First-principles data

fluorine-terminated germanium (111) with one Ge-F bond per top-layer atom, etch step (*Ge)2GeF2 + H2O(g) → (*Ge)GeF2(OH) + *GeH (H2O breaking the Ge-Ge back bond; once the site has reacted with 1 F2), periodic slab with a lateral area of 1.25 nm²; r2SCAN+rVV10 (remark: an adsorbed atom starts beneath the surface); new Ge-O bond length in the product: 1.77 Å; new Ge-H bond length in the product: 1.50 Å